Zn2Si2P2SbAs (P1) / PBEsol+D3(BJ) (remark: doubtful: it includes the strain energy of another functional's geometry) / energy of mixing from ZnSiPAs and ZnSiPSb in the Cc structure: 12.04 meV/atom